Simulation summary

ωB97X-D3(BJ) gives gaseous HfF4(NH3)⁺ (doublet, in loosely held pieces, cation of: amminetetrafluorohafnium) a zero-point energy correction of 1.148 eV.
ωB97X-D3(BJ) gives gaseous ZrH(NHMe)3⁺ (doublet, cation of: hydridotris(methylamido)zirconium) a zero-point energy correction of 4.532 eV.
ωB97X-D3(BJ) predicts that gaseous TiF4(OH2) (name: aquatetrafluorotitanium) has a zero-point energy correction of 0.943 eV, a lowest harmonic vibrational frequency of 95 cm-1 and a highest harmonic vibrational frequency of 3922 cm-1.
ωB97X-D3(BJ) gives gaseous ZnH(OiPr)⁻ (doublet, anion of: hydrido(isopropoxo)zinc) (remark: the ion is at best metastable) a zero-point energy correction of 2.764 eV.